Simulation summary

At the DD-PBE0 on HSE06 geometries level, fluorine on the oxygen site adjacent to a nitrogen interstitial defect in monoclinic HfO2 (P21/c, No. 14) (charge +1, spin 1/2, on the O site with 3 Hf at a mean 2.08 Å, about C1 symmetry, nucleus: Hf with 7 O at 2.07 to 2.29 Å and 1 N at 2.27 Å, 2.27 Å from the atom with the most spin) (remark: this charge is never the stable one; the isotropic part lacks core polarization) shows an isotropic ¹⁷⁷Hf hyperfine coupling a of -11.8 MHz and an axial ¹⁷⁷Hf hyperfine coupling b (A∥ = a + 2b) of -0.26 MHz.
At the DD-PBE0 on HSE06 geometries level, lanthanum on the zirconium site in ZrHfO4 (Pc, No. 7) (polar orthorhombic phase, Hf and Zr in alternate (001) planes, charge +1, spin 1, about C1 symmetry, nucleus: Hf with 7 O at 2.02 to 2.31 Å, 5.14 Å from the atom with the most spin) (remark: a lower, rearranged state exists; the defect's images may have set the spin's place; the isotropic part lacks core polarization) shows an isotropic ¹⁷⁷Hf hyperfine coupling a of -12.2 MHz and an axial ¹⁷⁷Hf hyperfine coupling b (A∥ = a + 2b) of -0.52 MHz.
According to DFT-HSE06, aluminum on the silicon site in zircon-type HfSiO4 (charge +1, spin 1, about C2 symmetry, nucleus: Hf with 8 O at 2.05 to 2.29 Å, 2.19 Å from the atom with the most spin, mean of 2 alike) (remark: a lower, rearranged state exists; the isotropic part lacks core polarization) has an isotropic ¹⁷⁷Hf hyperfine coupling a of -7.13 MHz and an axial ¹⁷⁷Hf hyperfine coupling b (A∥ = a + 2b) of -0.37 MHz.